r2SCAN predicts that LiMn2SnN (P4/mmm, no. 123) has an E_f of -0.4 eV per atom. r2SCAN predicts that KFe3S6 (I4/mcm) has an E_f of -0.6 eV per atom. r2SCAN+rVV10 predicts that Mn2Ni3Ge (P6_3/mmc, no. 194) has a maximum atomic magnetic moment μ_max of 3.96 Bohr magnetons, a spontaneous magnetization of 0.00 T, an abs(P(EF)) of 0.0 % and an energy of the lowest non-ferromagnetic order relative to the ferromagnetic state of -21 meV per magnetic atom. r2SCAN+U predicts that nickel(II) niobate (Pbcn, no. 60) (remark: the magnetic order is undecided) has a net magnetic moment μ of 0.2 μB/atom. r2SCAN predicts that NdMn2Ge2 (I4/mmm, no. 139) has an E_f of -0.6 eV per atom. r2SCAN predicts that Ni2Cu3Zn2 (R-3m, no. 166) has a V/N of 12 Å³ per atom. r2SCAN predicts that NiMnS2 (P6_3mc, no. 186) has a net magnetic moment μ of 0.8 μB/atom. r2SCAN+U predicts that MnOs2O6 (C2/m, no. 12) has a V/N of 11 Å³ per atom. r2SCAN+rVV10 gives Nd2MgMo2O10 (P21/c) a bulk modulus K of 70 GPa. r2SCAN gives CsAlSiS4 (I-4) a V/N of 29 Å³ per atom. r2SCAN gives YRhGe3 (I4mm, no. 107) a mass density of 7.21 g/cc, a cohesive energy of the solid of 4.89 eV per atom and an electronic DOS g(EF) of 0.277 per eV per atom. PBE predicts that manganese monoselenide (R32, no. 155) has a net magnetic moment μ of 0.0 μB/atom. r2SCAN+U predicts that LiCr2O4 (P2/m, no. 10) has an E_f of -2.1 eV per atom. r2SCAN predicts that Ba3Ag2AuBi3 (P-62m) (no spin) has a V/N of 33 Å³ per atom. r2SCAN+rVV10 fit to orders gives TlReOCl5 (Cc) (transition: Néel) a Weiss temperature θ from a fit to spin-configuration energies of -33 K. PBEsol+DMFT at 600 K with a fixed double counting, paramagnetic predicts that full-Heusler Co2TiGe (double counting: fixed, kelvin: 600) has a calculated paramagnetic-phase band gap from dynamical mean-field theory of 0.0 eV, a DFT+DMFT mass enhancement factor of 1.9, a γ per formula unit (DMFT) of 25.6 mJ/(mol K²), a largest dynamically screened local magnetic moment along a single axis in the paramagnetic phase (DMFT) of 0.5 Bohr magnetons and a largest unscreened (instantaneous) local moment along one axis within DMFT of 1.57 Bohr magnetons. HSEsol predicts that KTaS3 (Cmc2_1, no. 36) has a calculated smallest direct gap of 1.65 eV, a mass density of 3.87 g/cc and an energy relative to competing phases of 26 meV atom⁻¹. r2SCAN+rVV10 predicts that CsRb3Cl4 (R-3m, no. 166) has an E_f of -2.3 eV per atom. r2SCAN predicts that MgPt(CN)2 (I4/mmm) has a net magnetic moment μ of 0.0 μB/atom. PBE gives dicesium manganese tetrachloride (P2_1/m, no. 11) a calculated smallest direct gap of 2.80 eV. r2SCAN predicts that ScZr5Al2 (I4/mmm, no. 139) has a V/N of 21 Å³ per atom. PBE gives Cu2MgS2 (P-3m1, no. 164) a calculated smallest direct gap of 0.88 eV. RPBE against the same mixture predicts that Na3AsF6 (C2/m) (compare: mixture) has a RPBE energy relative to the mixture of competing phases of 27 meV atom⁻¹. HSE06 gives SrTaSbO6 (P-6c2, no. 188) a calculated VBM–CBM gap of 4.6 eV. PBE predicts that YCo2B6 (Cmmm, no. 65) has a net magnetic moment μ of 0.1 μB/atom. r2SCAN+U gives K3U4O13 (I4mm, no. 107) a maximum atomic magnetic moment μ_max of 0.88 Bohr magnetons, a spontaneous magnetization of 0.00 T and an energy of the lowest non-ferromagnetic order relative to the ferromagnetic state of -9 meV per magnetic atom. r2SCAN gives MnSnS2 (P4/nmm, no. 129) a V/N of 28 Å³ per atom. PBE predicts that AgBaF4 (I4/mcm) has a net magnetic moment μ of 0.0 μB/atom. r2SCAN predicts that TaMnB3 (Cmcm, no. 63) has a mass density of 10.02 g/cc, an energy relative to competing phases of 16 meV atom⁻¹, a cohesive energy of the solid of 6.58 eV per atom and an electronic DOS g(EF) of 0.26 per eV per atom. r2SCAN+rVV10 predicts that KBOS (Cc, no. 9) has a net magnetic moment μ of 0.0 μB/atom. an independent-particle absorption spectrum (r2SCAN+rVV10, shifted to HSE06's gap) predicts that Na2MgIn2S5 (R3m, no. 160) (gap: HSE06, wavelength: 589, thickness: 500) has a calculated absorption onset relative to the band gap of 1.53 eV, a refractive index at 589 nm of 2.46 and a Δn(589 nm) of 0.035. r2SCAN+rVV10 predicts that BaMgTe2 (P2_1/c, no. 14) has a V/N of 37 Å³ per atom.